Within HSE06 ΔSCF on r²SCAN geometries, S_As-Cu_Ga in cubic gallium monoarsenide (charge -1, atom: S with 1 Cu at 2.35 Å and 3 Ga at 2.42 Å, part of the defect) (remark: such values missed their lab check, which had only other elements; one k-point can split like atoms by about 0.3 eV) is found to have a S 2p core-level shift with respect to S_As in the +1 charge state of -0.66 eV.

S on O's site next to Y on Hf's site in monoclinic HfO2 (P21/c) (charge +1, on the O site with 3 Hf at 2.04 to 2.14 Å, atom: S with 1 O at 1.71 Å, 3 Hf at 2.51 to 2.67 Å and 1 Y at 2.71 Å, part of the defect) was studied in r²SCAN ΔSCF (remark: such values missed their lab check, which had only other elements), where its S 2p core-level shift with respect to S_O in the 0 charge state equals 2.86 eV, its S 2p initial-state CLS vs. S_O (q = 0) equals 2.80 eV and its core-hole screening contribution to the S 2p binding-energy shift with respect to substitutional S_O with charge 0 equals 0.06 eV.